We ran r2SCAN+rVV10 on one Se atom on free-standing graphene with a trivacancy (at the penetration transition state) (remark: bonds of the sheet break open) and found that its distance to the membrane center plane is 0.00 Å, its q<sub>Bader</sub>(Se) is 0.59 e, its magnetic moment in the PAW sphere of Se is 0.13 μB, its nearest-neighbor distance from guest Se to sheet C is 1.86 Å, its maximum atomic displacement in the sheet is 0.53 Å and its host-sheet strain energy E<sub>strain</sub> is 1.82 eV.